Computed values

Within rev-vdW-DF2, TiI4 adsorbed on Si-terminated C49-TiSi2(021) (axes a < c < b) (remark: the surface itself rearranges) is found to have a nearest-neighbour Ti_ads–Si_surf distance of 2.48 Å, a shortest Ti-Ti bond length at the adsorbate/surface interface of 3.33 Å, a nearest-neighbour I_ads–Ti_surf distance of 2.92 Å, a nearest-neighbour I_ads–Si_surf distance of 2.73 Å and a longest Ti-I bond length in the adsorbate of 2.86 Å.